{"formula": "PdGa(100)/TbZn(100), coincidence cell 2", "xc": "r2SCAN+rVV10", "ideal work of separation (W_sep) [J/m²]": 3.06, "shortest nearest-neighbour distance across the interface [Å]": 2.74, "work function of PdGa minus that of TbZn [eV]": 1.51}